DFT results

| Formula | Symmetry | Case | Method | Remark | Substitution energy [eV] |
|---|---|---|---|---|---|
| KH3O2 | P2_1/c, no. 14 | Ba_{K} center, 1-in-8 replacement | r2SCAN+rVV10 | doubtful: it includes the strain energy of another functional's geometry | 0.9 |